First-principles data

At the r²SCAN level, In on Si's site at the C core of the 90° Shockley partial in SiC (F-43m) (Burgers vector 1/6⟨112⟩, line along ⟨110⟩, glide plane (111), core structure: glide set, with the double-period reconstruction, one defect per 12.3 Å of line) (remark: not checked against measurements) shows a (0/-1) transition level above the bulk valence band maximum for the defect in bulk material of 0.29 eV.